Computed values

At the r²SCAN+U+rVV10 level, Tl2MnF5·H2O (Cmcm) shows a largest atomic moment of 3.28 μB, a magnetisation of 0.00 T and a lead of parallel spins over the best other order of -40 meV per magnetic atom. At the DFT-r2SCAN level, Co₈P (I4/mmm) shows a largest atomic moment of 1.88 μB, a magnetisation of 1.69 T, a size of the spin polarisation at Fermi level of 63 % and a lead of parallel spins over the best other order of 207 meV per magnetic atom. At the DFT-PBE level, CaCu5-type LaNi5 (P6/mmm) shows a largest atomic moment of 0.37 μB, a magnetisation of 0.19 T, a size of the spin polarisation at Fermi level of 47 % and a lead of parallel spins over the best other order of 7 meV per magnetic atom. At the DFT-r2SCAN level, La₂Ni₂O₅ (P4/mmm) shows a largest atomic moment of 1.35 μB, a magnetisation of 0.00 T and a lead of parallel spins over the best other order of -70 meV per magnetic atom. According to r²SCAN+rVV10, BaTcCl₆ (I4̄) has a largest atomic moment of 2.04 μB, a magnetisation of 0.00 T and a lead of parallel spins over the best other order of -9.7 meV per magnetic atom. At the DFT-r2SCAN level, TiWFe2B2 (P-62m) shows a largest atomic moment of 1.66 μB, a magnetisation of 0.12 T, a size of the spin polarisation at Fermi level of 41 % and a lead of parallel spins over the best other order of -93 meV per magnetic atom. According to DFT-r2SCAN, CoMn₂Cr₂O₈ (Imm2) has a largest atomic moment of 2.58 μB, a magnetisation of 0.76 T and a lead of parallel spins over the best other order of -49 meV per magnetic atom. At the DFT-PBE level, Fe₂O₃ (C2) shows a largest atomic moment of 3.51 μB, a magnetisation of 0.53 T, a size of the spin polarisation at Fermi level of 6 % and a lead of parallel spins over the best other order of -258 meV per magnetic atom. Experimentally, Fe2O3 (hematite, R-3c) has an ordered moment of 4.9 μB (for Fe, bulk). Experimentally, Fe2O3 (maghemite (γ)) has a saturation magnetisation of 0.528 T. According to DFT-r2SCAN, ReCl₆ (Fm3̄m) has a largest atomic moment of 0.64 μB, a magnetisation of 0.05 T, a size of the spin polarisation at Fermi level of 100 % and a lead of parallel spins over the best other order of 20 meV per magnetic atom. According to DFT-r2SCAN, NaNb₂O₄ (P6̄m2) has a largest atomic moment of 0.09 μB, a magnetisation of 0.04 T, a size of the spin polarisation at Fermi level of 31 % and a lead of parallel spins over the best other order of 18 meV per magnetic atom. At the r²SCAN+rVV10 level, RbV₂OSe₂ (P4/mmm) shows a largest atomic moment of 1.62 μB, a magnetisation of 0.00 T, a size of the spin polarisation at Fermi level of 0.0 % and a lead of parallel spins over the best other order of -212 meV per magnetic atom. At the DFT-PBE level, Tl3FeCl5 (I4/mcm) shows a largest atomic moment of 3.26 μB, a magnetisation of 0.00 T and a lead of parallel spins over the best other order of -3 meV per magnetic atom. According to DFT-r2SCAN, LaNiRuP₂ (I4̄m2) has a largest atomic moment of 0.27 μB, a magnetisation of 0.08 T, a size of the spin polarisation at Fermi level of 48 % and a lead of parallel spins over the best other order of 1 meV per magnetic atom. According to DFT-PBE, Eu₂SnSb₂H₂ (P4̄m2) has a largest atomic moment of 6.50 μB, a magnetisation of 0.95 T, a size of the spin polarisation at Fermi level of 78 % and a lead of parallel spins over the best other order of 7 meV per magnetic atom. At the r²SCAN+U level, Ce4U3O12 (P-3m1) (remark: the magnetic order is undecided) shows a largest atomic moment of 1.73 μB, a magnetisation of 0.41 T and a lead of parallel spins over the best other order of 0.0 meV per magnetic atom. At the DFT-r2SCAN level, Mn₄FeH₃ (C2/m) shows a largest atomic moment of 2.88 μB, a magnetisation of 0.00 T, a size of the spin polarisation at Fermi level of 0.0 % and a lead of parallel spins over the best other order of -56.6 meV per magnetic atom. At the r²SCAN+U level, VReCl6 (Pnnm) shows a largest atomic moment of 2.53 μB and a magnetisation of 0.32 T. According to DFT-r2SCAN, RbNiFeCl6 (P312) has a largest atomic moment of 3.99 μB, a magnetisation of 0.33 T and a lead of parallel spins over the best other order of 0.0 meV per magnetic atom. According to DFT-r2SCAN, BaNb₂(CN)₆ (P6/mmm) (remark: the magnetic order is undecided) has a largest atomic moment of 0.67 μB, a magnetisation of 0.17 T, a size of the spin polarisation at Fermi level of 56 % and a lead of parallel spins over the best other order of -0.2 meV per magnetic atom. At the r²SCAN+rVV10 level, MnBr₃ (P3̄1m) shows a largest atomic moment of 3.91 μB, a magnetisation of 0.43 T, a size of the spin polarisation at Fermi level of 100 % and a lead of parallel spins over the best other order of 4 meV per magnetic atom. At the r²SCAN+rVV10 level, inverse spinel CuFe₂O₄ (Imma) shows a largest atomic moment of 3.78 μB, a magnetisation of 0.16 T and a lead of parallel spins over the best other order of -217 meV per magnetic atom. Measurements on CuFe2O4 (I41/amd) find a saturation magnetisation of 0.17 T (298 K, slow-cooled). At the DFT-r2SCAN level, Mn₃AsS₂ (Immm) shows a largest atomic moment of 4.27 μB, a magnetisation of 0.00 T, a size of the spin polarisation at Fermi level of 0.0 % and a lead of parallel spins over the best other order of -21.3 meV per magnetic atom. At the DFT-r2SCAN level, Li2AgCuF6 (R-3) shows a largest atomic moment of 1.10 μB, a magnetisation of 0.00 T and a lead of parallel spins over the best other order of -4 meV per magnetic atom. At the DFT-r2SCAN level, TiSiTe₃ (P1̄) shows a largest atomic moment of 0.82 μB, a magnetisation of 0.00 T and a lead of parallel spins over the best other order of -2 meV per magnetic atom.